{"compound": "PdSeS", "space_group": "P3m1", "system": "sheet, 2 layers", "method": "LDA", "remark": "doubtful", "work function [eV]": 4.79}
{"compound": "Mg-Y-Cu compound Mg₂Y₂Cu", "space_group": "Ibam", "system": "(110) face, 11.5 Å thin film", "method": "r²SCAN-L", "work function [eV]": 3.35}
{"compound": "Co-Ni compound CoNi₂", "system": "thin (001)-oriented layer, around 10 angstroms thick, outermost nickel swapped out for silicon", "method": "GGA-PBEsol", "work function [eV]": 4.76}
{"compound": "SrRh2Sn2", "space_group": "P4/nmm", "system": "(100) surface, 9.0 Å film", "method": "HSE", "work function [eV]": 3.78}
{"compound": "Sr-Ca-Au-Ag compound SrCaAuAg", "system": "thin (110)-oriented layer, around 8 angstroms thick, outermost silver swapped out for mercury", "method": "r²SCAN", "work function [eV]": 2.88}
{"compound": "Cu-Zn compound Cu₆Zn", "space_group": "R3̄", "system": "(101̄1) face, 8.5 Å thin film", "method": "r²SCAN+D3(BJ)", "work function [eV]": 4.24}
{"compound": "Ag-Sn compound AgSn₄", "space_group": "P4/nbm", "system": "(101) face, 4.4 Å thin film", "method": "SOGGA", "work function [eV]": 4.17}
{"compound": "GeRhTe₃", "system": "neutral antisite rhodium on the tellurium sublattice in a sheet, 30-atom supercell", "method": "HSE", "remark": "doubtful: a missing or small moment may come from starting with too little spin, or none", "work function [eV]": 5.42}
{"compound": "Zr-Fe-Pt compound Zr₅FePt₂", "space_group": "Pbam", "system": "(010) face, 10.3 Å thin film", "method": "HISS", "work function [eV]": 3.52}
{"compound": "lanthanum indium germanide La₃InGe", "space_group": "Fmmm", "system": "(110) face, 8.7 Å thin film", "method": "HSE", "work function [eV]": 3.03}
{"compound": "HfSHBr", "system": "indium-for-hafnium substitution in a sheet, on 1 of 9 sublattice sites", "method": "HSE", "remark": "doubtful", "work function [eV]": 6.95}
{"compound": "Ta-Ir compound TaIr", "space_group": "I4₁/amd", "system": "(110) face, 9.6 Å thin film", "method": "r²SCAN+rVV10", "work function [eV]": 3.90}
{"compound": "Pt-Pd-Zn compound Pt₄Pd₄Zn", "space_group": "I4/mmm", "system": "(110) face, 17.4 Å thin film", "method": "r²SCAN", "work function [eV]": 5.22}
{"compound": "niobium vanadium carbide NbVC", "space_group": "C2/m", "system": "(010) face, 6.0 Å thin film", "method": "HISS", "work function [eV]": 3.22}
{"compound": "palladium nickel boride PdNi₂B", "space_group": "Cmcm", "system": "(001) face, 6.6 Å thin film", "method": "HSE", "work function [eV]": 4.24}
{"compound": "V-Ir compound V₅Ir", "space_group": "Cmmm", "system": "(100) face, 4.3 Å thin film", "method": "GGA-PBEsol", "work function [eV]": 4.70}